Compound; Symmetry; System; Theory; Remark; Net spin moment of the cell [μB]; Largest spin moment on one atom [μB]
K₄BaU₃O₁₂; Im-3m, no. 229; fluorine-on-oxygen substitution (F_O) (next to 2 U), substitution level 1/24; r²SCAN; -; 1; 0.402
Ba₈Sb₄OH₂; I4/mmm, no. 139; neutral barium vacancy (V_Ba) (next to 4 H), periodic cell with 30 atoms; PBEsol; doubtful: the moment doesn't fit the electron count, so bands are partly filled on this k-mesh; 0.563; 0.079
ferric phosphate; C222₁, no. 20; manganese-on-iron substitution (Mn_Fe), substitution level 1/4; vdW-DF2; not the ground state; 19; 3.938
Cs₂NbSBr₅; I4mm, no. 107; neutral bromine-on-sulfur antisite (Br_S), periodic cell with 36 atoms; TASK; -; 1; 0.863